Simulation summary

r2SCAN gives a (001)-oriented Ba2InSn surface (P21/m) (top layer Ba, then Sn) a direction-averaged surface stress (tensile positive) of 0.3 N/m.

r²SCAN+rVV10 gives a (10-14)-oriented AsSiTe3 surface (R-3) (top layer Te, then AsTe and Si) a direction-averaged surface stress (tensile positive) of 0.3 N/m.